DFT results

compound & space group & system & theory & remark & result \\
\hline
TiAl2 & Cmmm & (100) surface, 5.9 Å film & DFT (r2SCAN) & - & near-Fermi-level density of states (DOS, window half-width ≈ 0.2 eV) 0.575 states/eV per atom \\
fct FePt (101) surface & - & slab thickness = 4.4 Å & DFT (PBE) & - & near-Fermi-level density of states (DOS, window half-width ≈ 0.2 eV) 0.992 states/eV per atom; spin polarization P close to the Fermi level -63.00 %; largest atomic spin magnetic moment 3.061 μ_B \\
tetragonal NbRuAl2 (100) surface & No. 119 & slab thickness = 5.9 Å & DFT (PBE) & - & near-Fermi-level density of states (DOS, window half-width ≈ 0.2 eV) 0.585 states/eV per atom \\
FeSe & P4/nmm & sheet, 1 layer & revPBE & doubtful & near-Fermi-level density of states (DOS, window half-width ≈ 0.2 eV) 0.728 states/eV per atom \\
orthorhombic ordered TaW0.5Mo0.5 (010) surface & No. 71 & slab thickness = 9.2 Å & DFT (r2SCAN) & - & near-Fermi-level density of states (DOS, window half-width ≈ 0.2 eV) 0.689 states/eV per atom \\
hexagonal Sr2Ag2AsPb (11-20) surface & No. 187 & slab thickness = 9.4 Å & revPBE+D3(BJ) & - & near-Fermi-level density of states (DOS, window half-width ≈ 0.2 eV) 0.675 states/eV per atom \\
MoTe2 & P21/m & sheet, 1 layer & DFT-LDA & - & near-Fermi-level density of states (DOS, window half-width ≈ 0.2 eV) 0.261 states/eV per atom \\
L12 TiCo3 & Pm-3m & - & DFT (PBE) & - & near-Fermi-level density of states (DOS, window half-width ≈ 0.2 eV) 1.270 states/eV per atom; ⟨vF⟩ 2.352 10⁵ m/s; spin polarization P close to the Fermi level -45.25 %; largest atomic spin magnetic moment 0.976 μ_B \\
orthorhombic CoAuSi2 (100) surface & No. 31 & slab thickness = 5.3 Å & vdW-DF-cx & - & near-Fermi-level density of states (DOS, window half-width ≈ 0.2 eV) 0.496 states/eV per atom \\
tetragonal Hf3C2N (001) surface & No. 139 & slab thickness = 20.6 Å & DFT (PBE) & - & near-Fermi-level density of states (DOS, window half-width ≈ 0.2 eV) 0.176 states/eV per atom \\
cubic Ti2C (001) surface & No. 227 & slab thickness = 8.5 Å & DFT (PBEsol) & - & near-Fermi-level density of states (DOS, window half-width ≈ 0.2 eV) 0.609 states/eV per atom \\
TiTaNb2C4 & P4mm & (110) surface, 6.6 Å film & DFT (r2SCAN) & - & near-Fermi-level density of states (DOS, window half-width ≈ 0.2 eV) 0.277 states/eV per atom \\
hcp Cu (10-10) surface & No. 194 & slab thickness = 13.1 Å & DFT (PBE) & - & near-Fermi-level density of states (DOS, window half-width ≈ 0.2 eV) 0.335 states/eV per atom \\
Ni3Sn2Bi2 & C2/m & (001) surface, 5.2 Å film & DFT (PBEsol) & - & near-Fermi-level density of states (DOS, window half-width ≈ 0.2 eV) 0.625 states/eV per atom \\
HfTaS2Se2 & P2/m & sheet, 2 layers & DFT-LDA & - & near-Fermi-level density of states (DOS, window half-width ≈ 0.2 eV) 0.367 states/eV per atom \\
LaNiBP & P4/nmm & (100) surface, 12.1 Å film & optB86b-vdW & - & near-Fermi-level density of states (DOS, window half-width ≈ 0.2 eV) 0.381 states/eV per atom \\